Computed values

* B3 AlP, chlorine on the phosphorus site: r2SCAN with HSE06 band edges (remark: such peaks were too low in GaN) emission peak if radiative (hole capture at charge +1) 1.74 eV